rev-vdW-DF2 run on Si3H8(ads) → SiH3SiH2(ads) + SiH3(ads) on Si-terminated TiSi2(111) (C54 phase) precovered with 3.7×10¹⁴ N(CH3)2 per cm², 1.36 nm² cell (remark: the layer rearranges into a higher form than its reference, and a lower one may exist; a lower path, on which other bonds change too, may exist) finished: Si–Si separation in the transition state of the bond undergoing scission = 2.97 Å, absolute value of the transition-state imaginary frequency, frozen slab = 109 cm^-1, Q_ads^TS (Bader, net) = -0.49 e, zero-point vibrational energy correction to the forward reaction barrier = 0.00 eV
rev-vdW-DF2 run on reaction Si3H8* → SiH3SiH2* + SiH3* on Ni/Si-terminated NiSi(111) precovered with 0.6 iPr-dad per nm², 1.54 nm² cell, iPr-dad: 1,4-diisopropyl-1,4-diazabutadiene (remark: a lower path, on which other bonds change too, may exist) finished: Si–Si separation in the transition state of the bond undergoing scission = 2.54 Å, absolute value of the transition-state imaginary frequency, frozen slab = 115 cm^-1, Q_ads^TS (Bader, net) = -0.21 e, zero-point vibrational energy correction to the forward reaction barrier = -0.09 eV
rev-vdW-DF2 run on decomposition of surface-bound SiHSiH to 2 surface-bound SiH fragments on the Rh(100) facet finished: Si–Si separation in the transition state of the bond undergoing scission = 4.09 Å, absolute value of the transition-state imaginary frequency, frozen slab = 130 cm^-1, Q_ads^TS (Bader, net) = 1.51 e, zero-point vibrational energy correction to the forward reaction barrier = -0.03 eV
rev-vdW-DF2 run on the reaction SiCl2SiCl3* → SiCl3* + SiCl2* on Si-terminated HfSi(210) (axes b < c < a) (remark: the saddle is mainly another motion than the bond's breaking; further bonds break past the saddle) finished: Si–Si separation in the transition state of the bond undergoing scission = 3.17 Å, absolute value of the transition-state imaginary frequency, frozen slab = 38 cm^-1, Q_ads^TS (Bader, net) = -1.28 e, zero-point vibrational energy correction to the forward reaction barrier = -0.05 eV